| Formula | Space group | System | Method | Remark | Surface energy σ [J/m²] |
|---|---|---|---|---|---|
| BK$_3$P$_2$ | C2/c | (1 1 0) surface, 18.5 Å film | LDA | doubtful: it includes the strain energy of another functional's geometry | 0.30 |
| Ag2MgSiTe4 | I-42m, #121 | (1 0 0) facet, slab thickness = 15.7 Å | PBEsol | - | 0.45 |
| CoPtZr$_4$ | P4/mcc | (1 0 1) surface, 4.1 Å film | EAM (force field) | - | 1.78 |
| Heusler Cu$_2$InY | Fm-3m | (1 1 0) surface, 6.9 Å film | LDA | doubtful: it includes the strain energy of another functional's geometry | 1.71 |
| BaPd2P4 | I4/mmm | (100) surface, 6.8 Å film | r2SCAN+rVV10 | doubtful: it includes the strain energy of another functional's geometry | 0.75 |
| Cu2SnTe3 | Imm2 | (100) surface, 6.5 Å film | r2SCAN+SOC | doubtful: it includes the strain energy of another functional's geometry | 0.36 |
| LaRu2GeP | I4mm | (100) surface, 6.2 Å film | SG4 | doubtful: it includes the strain energy of another functional's geometry | 2.07 |
| AsRhS | Pmn2$_1$ | (1 0 0) surface, 9.1 Å film | PBEsol | - | 1.61 |
| Hf2CoAu | P21/m | (010) surface, 8.3 Å film | SevenNet-l3i5 (machine-learned potential) | - | 1.32 |
| Au$_2$Cu$_5$Pd$_4$ | C2/m | (0 0 1) surface, 11.6 Å film | r²SCAN | - | 1.52 |
| SnZr$_2$ | I4/mmm | (1 1 0) surface, 13.1 Å film | PBEsol | - | 1.49 |
| NiAu | P4/nmm | (001) surface, 13.9 Å film | PBEsol | - | 1.16 |
| LiI | Fm-3m | (110) surface, 8.4 Å film | MS-PBEl | - | 0.09 |
| ordered In$_{0.5}$Al$_{0.5}$N | Pna2$_1$ | (1 0 0) surface, 8.6 Å film | PBEsol | - | 1.76 |
| NiAgAl2 | P4/mmm | (110) surface, 8.2 Å film | TM | doubtful: it includes the strain energy of another functional's geometry | 1.64 |
| GaRhV$_2$ | I4/mmm | (1 0 0) surface, 4.1 Å film | PBEsol | - | 2.24 |
| Cs$_2$F$_6$Fe | P-3m1 | (11-20) surface, 9.1 Å film | r²SCAN | - | 0.24 |
| In$_2$La$_2$NiPt$_3$ | P3m1 | (11-20) surface, 11.4 Å film | BEEF-vdW | doubtful: it includes the strain energy of another functional's geometry | 0.99 |
| BaInPd | C2/m | (0 0 1) surface, 11.4 Å film | HISS | doubtful: it includes the strain energy of another functional's geometry | 0.41 |
| Al$_3$PtRu$_4$Ti$_2$ | R3m | (11-20) surface, 8.5 Å film | r²SCAN | - | 2.57 |
| Al$_3$Co$_2$Ti | P4/mmm | (1 1 0) surface, 9.9 Å film | r²SCAN | - | 2.24 |
| IrPtZr$_4$ | P4/mcc | (1 0 1) surface, 4.2 Å film | optB88-vdW | doubtful: it includes the strain energy of another functional's geometry | 1.97 |
| AgAu$_8$Pd$_2$ | C2/m | (0 0 1) surface, 12.3 Å film | optB88-vdW | doubtful: it includes the strain energy of another functional's geometry | 1.62 |
| Hf2NiGe2 | C2/m | (010) surface, 3.9 Å film | MACE-MPA-0 (machine-learned potential) | - | 1.81 |
| GeInO$_3$ | P-31m | (10-10) surface, 18.5 Å film | SevenNet-0 (machine-learned potential) | - | 0.83 |
| Li2TlCl3 | Immm | (010) surface, 12.8 Å film | r2SCAN+SOC | - | 0.16 |
| MgSnF6 | R-3 | (11-20) surface, 13.3 Å film | PET-MAD-S 1.6+D3(BJ) (machine-learned potential) | - | 0.99 |
| Cd2Zn3S2Se3 | R3m | (11-20) surface, 8.0 Å film | r²SCAN | - | 0.37 |
| HfMg$_2$O$_4$ | C2/m | (1 0 0) surface, 15.8 Å film | SevenNet-0 (machine-learned potential) | - | 0.65 |
| BaBi2O6 | P-31m | (10-11) surface, 11.1 Å film | SevenNet-0+D3(BJ) (machine-learned potential) | - | 0.77 |
| ordered Mg$_{0.5}$Cd$_{0.5}$Te | Pmc2$_1$ | (1 1 0) surface, 11.9 Å film | MACE-MPA-0+D3(BJ) (machine-learned potential) | - | 0.36 |
| MgSc2Ge2 | P4/mbm | (100) surface, 13.9 Å film | r²SCAN | - | 1.49 |